Calculated properties

Calculations on initially clean ZrN(100) with 4.8 nm⁻² of N replaced, each by 3 Cl (0.84 nm² supercell) with r2SCAN+rVV10 (remark: a rebuilt layer, which a real surface needn't reach) yield an average Bader charge before modification on lifted surface Zr bonded to 4 added Cl of 1.99 e, a mean Bader charge after the modification, lifted surface Zr bonded to 4 Cl of the added atoms of 2.17 e, an average pre-modification Zr–N bond distance over the unbroken backbonds of lifted surface Zr coordinated to 4 added Cl of 2.293 Å and a mean bond length after surface treatment for the retained back bonds to nitrogen of a lifted surface zirconium atom binding 4 added Cl of 2.161 Å.
With r2SCAN+rVV10, we obtain for bare Al(100) following sulfur adsorption, 18.9 × 10¹⁴ cm⁻² S added (1.27 nm² supercell) (remark: a rebuilt layer, which a real surface needn't reach) an average Bader charge before modification on lifted surface Al bonded to 4 added S of 0.00 e, a mean Bader charge after the modification, lifted surface Al bonded to 4 S of the added atoms of 2.37 e, an Al–Al distance prior to modification, averaged over the intact back bonds of a lifted surface Al that ends up bound to 4 added S of 2.820 Å and an avg. d(Al–Al) of intact backbonds after modification (lifted surface Al bound to 4 added S) of 3.239 Å.
With r2SCAN+rVV10, we obtain for initially bare Ru(10-10), after adsorbing 4.4 I per nm² (0.92 nm² cell) (remark: r2SCAN+rVV10's magnetism here may be an artefact) a Q<sub>Bader</sub> (mean, before modification) of surface Ru that ends up bonded to 1 added I of -0.04 e, a mean QTAIM (Bader) atomic charge of surface Ru in the modified surface, 1 added I attached of 0.02 e, a d<sub>bb</sub>(Ru–Ru), mean over intact back bonds, before modification, surface Ru bonded to 1 added I of 2.627 Å and an average length of the unbroken Ru–Ru back bonds after surface modification, for surface Ru atoms with 1 added I attached of 2.641 Å.
With r2SCAN+rVV10, we obtain for GaN(10-10), with one OH on each top Ga and one H on each top N, after adsorbing 6.1 HF per nm² (0.99 nm² cell) (remark: a rebuilt layer, which a real surface needn't reach) an average Bader charge before modification on lifted surface O bonded to 1 added H of -1.26 e and a mean Bader charge after the modification, lifted surface O bonded to 1 H of the added atoms of -1.23 e.
Calculations on initially bare Si0.5Ge0.5(100), with buckled dimers (p(2×2)), after adsorbing 4.9 H per nm² (1.23 nm² cell) with r2SCAN+rVV10 (remark: one random arrangement of the alloy) yield a Q<sub>Bader</sub> (mean, before modification) of surface Ge that ends up bonded to 1 added H of 0.01 e, a mean QTAIM (Bader) atomic charge of surface Ge in the modified surface, 1 added H attached of 0.12 e, a mean length of the intact back bonds to Ge, Si before the modification (surface Ge bonded to 1 H of the added atoms) of 2.481 Å and a mean length of the intact back bonds to Ge, Si after the modification (surface Ge bonded to 1 H of the added atoms) of 2.427 Å.
With r2SCAN+rVV10, we obtain for Si(111) bearing one F per top Si atom, following adsorption of 10.4 F per nm² (1.15 nm² supercell) (remark: a rebuilt layer, which a real surface needn't reach) a Q<sub>Bader</sub> (mean, before modification) of surface Si that ends up bonded to 1 added F of 0.00 e, a mean QTAIM (Bader) atomic charge of surface Si in the modified surface, 1 added F attached of 0.86 e, a d<sub>bb</sub>(Si–Si), mean over intact back bonds, before modification, surface Si bonded to 1 added F of 2.348 Å and an average length of the unbroken Si–Si back bonds after surface modification, for surface Si atoms with 1 added F attached of 2.375 Å.
With r2SCAN+rVV10, we obtain for β-Si3N4(0001) with 6.0 OH and 6.0 NH per nm², after adsorbing 4.0 HF per nm² (1.50 nm² cell) (remark: a rebuilt layer, which a real surface needn't reach; the starting surface has a lower form) a Q<sub>Bader</sub> (mean, before modification) of surface N that ends up bonded to 1 added H of -2.40 e, a mean QTAIM (Bader) atomic charge of surface N in the modified surface, 1 added H attached of -1.99 e, a mean N–Si back-bond length before modification, for back bonds that stay intact, surface N bonded to 1 of the added H of 1.716 Å and a ⟨d(N–Si)⟩ of the intact back bonds after modification for surface N bonded to 1 of the added H atoms of 1.715 Å.
Calculations on fluorinated h-La<sub>2</sub>O<sub>3</sub>(0001) with F, rearranged, at 3.3 adsorbed HF per nm² (1.20 nm² supercell) with r2SCAN+rVV10 (remark: a rebuilt layer, which a real surface needn't reach) yield an average Bader charge before modification on lifted surface O bonded to 1 added H of -1.37 e, a mean Bader charge after the modification, lifted surface O bonded to 1 H of the added atoms of -1.32 e, an average pre-modification O–La bond distance over the unbroken backbonds of lifted surface O coordinated to 1 added H of 2.379 Å and a mean bond length after surface treatment for the retained back bonds to lanthanum of a lifted surface oxygen atom binding 1 added H of 2.559 Å.
Calculations on Ge(110), with one H on each top Ge atom, after adsorbing 0.7 O per nm² (1.36 nm² cell) with r2SCAN+rVV10 yield a Q<sub>Bader</sub> (mean, before modification) of surface Ge that ends up bonded to 1 added O of 0.31 e, a mean QTAIM (Bader) atomic charge of surface Ge in the modified surface, 1 added O attached of 0.65 e, a d<sub>bb</sub>(Ge–Ge), mean over intact back bonds, before modification, surface Ge bonded to 1 added O of 2.433 Å and an average length of the unbroken Ge–Ge back bonds after surface modification, for surface Ge atoms with 1 added O attached of 2.439 Å.
Calculations on the 4H-SiC(0001) surface with every top-layer Si capped by one H, after 6.1 H per nm² are exchanged for Cl (0.98 nm² supercell) with r2SCAN+rVV10 (remark: on the hexagonally stacked one of this polytype's two terraces) yield a Q<sub>Bader</sub> (mean, before modification) of surface Si that ends up bonded to 1 added Cl of 2.87 e, a mean QTAIM (Bader) atomic charge of surface Si in the modified surface, 1 added Cl attached of 2.93 e, a mean Si–C back-bond length before modification, for back bonds that stay intact, surface Si bonded to 1 of the added Cl of 1.879 Å and a ⟨d(Si–C)⟩ of the intact back bonds after modification for surface Si bonded to 1 of the added Cl atoms of 1.874 Å.
Calculations on the reconstructed C54 TiSi<sub>2</sub>(001) slab with 0.6 S per nm² adsorbed (1.57 nm² supercell) with r2SCAN+rVV10 (remark: a rebuilt layer, which a real surface needn't reach) yield a Q<sub>Bader</sub> (mean, before modification) of surface Ti that ends up bonded to 1 added S of 1.26 e, a mean QTAIM (Bader) atomic charge of surface Ti in the modified surface, 1 added S attached of 1.31 e, a mean Ti–Si back-bond length before modification, for back bonds that stay intact, surface Ti bonded to 1 of the added S of 2.604 Å and a ⟨d(Ti–Si)⟩ of the intact back bonds after modification for surface Ti bonded to 1 of the added S atoms of 2.609 Å.
With r2SCAN+rVV10, we obtain for bare Au(111) following fluorine adsorption, 10.3 × 10¹⁴ cm⁻² F added (0.87 nm² supercell) (remark: a rebuilt layer, which a real surface needn't reach) an average Bader charge before modification on lifted surface Au bonded to 2 added F of -0.04 e, a mean Bader charge after the modification, lifted surface Au bonded to 2 F of the added atoms of 0.73 e, an Au–Au distance prior to modification, averaged over the intact back bonds of a lifted surface Au that ends up bound to 2 added F of 2.900 Å and an avg. d(Au–Au) of intact backbonds after modification (lifted surface Au bound to 2 added F) of 3.096 Å.
With r2SCAN+rVV10, we obtain for H/NbN(100) with 20.6 H atoms nm⁻² adsorbed on the originally clean surface (0.78 nm² supercell) (remark: a rebuilt layer, which a real surface needn't reach) an average Bader charge before modification on lifted surface N bonded to 3 added H of -1.72 e, a mean Bader charge after the modification, lifted surface N bonded to 3 H of the added atoms of -1.17 e, an average pre-modification N–Nb bond distance over the unbroken backbonds of lifted surface N coordinated to 3 added H of 2.210 Å and a mean bond length after surface treatment for the retained back bonds to niobium of a lifted surface nitrogen atom binding 3 added H of 2.336 Å.
Calculations on the previously adsorbate-free (110) face of rutile-structure GeO<sub>2</sub> loaded with 1.9 HBr per square nanometer (1.07 nm² supercell) with r2SCAN+rVV10 (remark: sensitive to the slab's thickness) yield a Q<sub>Bader</sub> (mean, before modification) of surface O that ends up bonded to 1 added H of -1.23 e, a mean QTAIM (Bader) atomic charge of surface O in the modified surface, 1 added H attached of -1.25 e, a mean O–Ge back-bond length before modification, for back bonds that stay intact, surface O bonded to 1 of the added H of 1.787 Å and a ⟨d(O–Ge)⟩ of the intact back bonds after modification for surface O bonded to 1 of the added H atoms of 1.920 Å.
With r2SCAN+rVV10, we obtain for bare Nb(110) following oxygen adsorption, 4.3 × 10¹⁴ cm⁻² O added (0.92 nm² supercell) a Q<sub>Bader</sub> (mean, before modification) of surface Nb that ends up bonded to 1 added O of -0.10 e, a mean QTAIM (Bader) atomic charge of surface Nb in the modified surface, 1 added O attached of 0.24 e, a d<sub>bb</sub>(Nb–Nb), mean over intact back bonds, before modification, surface Nb bonded to 1 added O of 2.827 Å and an average length of the unbroken Nb–Nb back bonds after surface modification, for surface Nb atoms with 1 added O attached of 2.830 Å.
Calculations on I/InP(110) with 10.9 I atoms nm⁻² adsorbed on the originally clean surface (1.47 nm² supercell) with r2SCAN+rVV10 (remark: a rebuilt layer, which a real surface needn't reach) yield a Q<sub>Bader</sub> (mean, before modification) of surface In that ends up bonded to 1 added I of 0.93 e, a mean QTAIM (Bader) atomic charge of surface In in the modified surface, 1 added I attached of 1.01 e, a mean In–P back-bond length before modification, for back bonds that stay intact, surface In bonded to 1 of the added I of 2.563 Å and a ⟨d(In–P)⟩ of the intact back bonds after modification for surface In bonded to 1 of the added I atoms of 2.588 Å.